crystal & space group & functional & Debye temperature from elastic wave velocities [K] \\
\hline
HgBeS2 & P-4m2, No. 115 & vdW-DF3-opt2 & 277.0 \\
Ga5P2As3 & I-4m2, No. 119 & DFT-PBEsol & 368.6 \\
TiSe & P-6m2, No. 187 & DFT-r2SCAN & 479.4 \\
TlRbTe & R3m, No. 160 & DFT-PBEsol & 96.29 \\
CsTe & Pbam, No. 55 & DFT-PBEsol & 124.9 \\
Sn2VNb3 & Amm2, No. 38 & DFT-PBEsol & 387.2 \\
Sc4AsSb2Bi & P2/m, No. 10 & DFT-HSE06 & 306.4 \\
Al2GaInN4 & Amm2, No. 38 & PET-OMAD-S (machine-learned potential) & 589.0 \\